DFT results

| compound | symmetry | system | method | result |
|---|---|---|---|---|
| K<sub>2</sub>Ca<sub>2</sub>BiAs | P4mm, #99 | (001) in-plane biaxial strain of -0.75% | PBEsol | lowest zone-center optical phonon frequency (negative if imaginary) 45.82 cm⁻¹ |
| WPt5 | P-62m | at 1.5 GPa | EAM (force field) | lowest zone-center optical phonon frequency (negative if imaginary) 54.48 cm⁻¹ |
| CuPtSn<sub>8</sub> | C222, #21 | - | r2SCAN | lowest zone-center optical phonon frequency (negative if imaginary) 39.68 cm⁻¹ |
| TiNbWAl | P4mm | - | HSE06 | lowest zone-center optical phonon frequency (negative if imaginary) 145.0 cm⁻¹ |
| ordered Mg<sub>0.25</sub>Zn<sub>0.75</sub>O | Cmmm, #65 | -0.8% uniaxial deformation along [100] | PBEsol | lowest zone-center optical phonon frequency (negative if imaginary) 137.7 cm⁻¹; average κ<sub>L</sub> at 300 K 9.226 W m-1 K-1; Tr(κ<sub>L</sub>)/3 at 300 K with zero isotopic mass variance 9.326 W m-1 K-1 |
| CoPtCu | P4/nmm, #129 | - | PBEsol | lowest zone-center optical phonon frequency (negative if imaginary) 73.11 cm⁻¹ |
| Au<sub>9</sub>CdIn<sub>2</sub> | P-3m1, #164 | - | HSE06 | lowest zone-center optical phonon frequency (negative if imaginary) 34.41 cm⁻¹ |
| FrCu3S2 | P-3m1 | - | BLYP+D4+SOC | lowest zone-center optical phonon frequency (negative if imaginary) 55.01 cm⁻¹ |
| In<sub>5</sub>GaAsPSb<sub>4</sub> | Cm, #8 | +0.5% uniaxial deformation along [100] | PBEsol | lowest zone-center optical phonon frequency (negative if imaginary) 30.55 cm⁻¹ |
| NaInSe<sub>2</sub> | I-42d, #122 | with the lattice vectors of NaGaSe<sub>2</sub> | r2SCAN | lowest zone-center optical phonon frequency (negative if imaginary) 41.87 cm⁻¹; average high-frequency dielectric constant 5.046; polarization-averaged long-wavelength refractive index 2.246 |
| Ga<sub>4</sub>NPAs<sub>2</sub> | P-42m, #111 | - | PBEsol | lowest zone-center optical phonon frequency (negative if imaginary) 86.45 cm⁻¹ |
| GeSe<sub>2</sub> | Pa-3, #205 | - | r2SCAN | lowest zone-center optical phonon frequency (negative if imaginary) -66.33 cm⁻¹ |
| Sr<sub>2</sub>Ca<sub>2</sub>SbBiO | I4mm, #107 | +1% uniaxial deformation along [001] | PBEsol | lowest zone-center optical phonon frequency (negative if imaginary) 62.61 cm⁻¹ |
| Li2RuZnC6N6 | Fm-3m | - | MACE-MPA-0 (machine-learned potential) | lowest zone-center optical phonon frequency (negative if imaginary) -57.02 cm⁻¹ |
| Ti<sub>2</sub>Mo<sub>2</sub>C<sub>3</sub> | C2/m, #12 | (001) in-plane biaxial strain of +1.5% | PBEsol | lowest zone-center optical phonon frequency (negative if imaginary) 182.9 cm⁻¹ |
| ordered CdSe<sub>0.2</sub>Te<sub>0.8</sub> | Imm2, #44 | - | r2SCAN | lowest zone-center optical phonon frequency (negative if imaginary) 29.66 cm⁻¹; average κ<sub>L</sub> at 300 K 4.231 W m-1 K-1; Tr(κ<sub>L</sub>)/3 at 300 K with zero isotopic mass variance 4.272 W m-1 K-1 |
| MoRu<sub>3</sub>Al<sub>2</sub> | P4/mmm, #123 | with the lattice vectors of MoRu<sub>3</sub>Si<sub>2</sub> | r2SCAN | lowest zone-center optical phonon frequency (negative if imaginary) 133.8 cm⁻¹ |
| Y<sub>2</sub>Ni<sub>2</sub>Te | P-6m2, #187 | (0001) in-plane biaxial strain of +2% | HSE06 | lowest zone-center optical phonon frequency (negative if imaginary) 70.95 cm⁻¹ |
| AlBiSe | P2<sub>1</sub>/m, #11 | +1.2% uniaxial deformation along [010] | rVV10 | lowest zone-center optical phonon frequency (negative if imaginary) 45.36 cm⁻¹ |
| LiSr<sub>2</sub>AgSb<sub>2</sub> | P-6m2, #187 | - | PBEsol | lowest zone-center optical phonon frequency (negative if imaginary) 29.95 cm⁻¹ |
| KRb2TlCl6 | R-3 | - | SG4 | lowest zone-center optical phonon frequency (negative if imaginary) 45.49 cm⁻¹; average high-frequency dielectric constant 2.730; polarization-averaged long-wavelength refractive index 1.652; double refraction (n<sub>e</sub> − n<sub>o</sub>) 0.030 |
| LuSc<sub>5</sub>N<sub>6</sub> | P-3m1, #164 | - | PET-MAD-S 1.6 (machine-learned potential) | lowest zone-center optical phonon frequency (negative if imaginary) 91.77 cm⁻¹ |
| CuNiSn<sub>4</sub> | P4/mmm, #123 | - | SevenNet-0 (machine-learned potential) | lowest zone-center optical phonon frequency (negative if imaginary) 34.69 cm⁻¹ |
| Pt<sub>5</sub>Mg | P4/mmm, #123 | - | PBEsol | lowest zone-center optical phonon frequency (negative if imaginary) 49.16 cm⁻¹ |
| Ag<sub>2</sub>CdTiTe<sub>4</sub> | I-42m, #121 | - | PBEsol | lowest zone-center optical phonon frequency (negative if imaginary) 29.13 cm⁻¹ |
| HfSSe | P3m1 | -0.8% biaxial strain in the (0001) plane | PET-OMat-S+D3(BJ) (machine-learned potential) | lowest zone-center optical phonon frequency (negative if imaginary) 23.07 cm⁻¹ |
| ordered Cd<sub>0.8</sub>Zn<sub>0.2</sub>S<sub>0.2</sub>Te<sub>0.8</sub> | R3m, #160 | (11-20) in-plane biaxial strain of -1.5% | PET-MAD-S 1.6 (machine-learned potential) | lowest zone-center optical phonon frequency (negative if imaginary) 18.74 cm⁻¹ |
| Nb4Cu3 | P6/mmm | - | HSE06 | lowest zone-center optical phonon frequency (negative if imaginary) 102.7 cm⁻¹ |
| TiNbCN | P4/mmm, #123 | with the lattice vectors of ZrNbCN | LDA | lowest zone-center optical phonon frequency (negative if imaginary) 192.8 cm⁻¹ |
| BaAl<sub>2</sub>TiO<sub>6</sub> | R-3, #148 | - | r2SCAN | lowest zone-center optical phonon frequency (negative if imaginary) 67.26 cm⁻¹; average κ<sub>L</sub> at 300 K 6.651 W m-1 K-1; lattice thermal conductivity perpendicular to the c axis at 300 K 7.768 W m-1 K-1; κ<sub>ph</sub> ∥ c at 300 K 4.415 W m-1 K-1; Tr(κ<sub>L</sub>)/3 at 300 K with zero isotopic mass variance 6.679 W m-1 K-1 |
| YRhBC | P4/nmm, #129 | - | HSE06 | lowest zone-center optical phonon frequency (negative if imaginary) 103.8 cm⁻¹ |
| B19 MoRh | - | -1.2% uniaxial deformation along [010] | PET-OMAD-S (machine-learned potential) | lowest zone-center optical phonon frequency (negative if imaginary) 118.5 cm⁻¹ |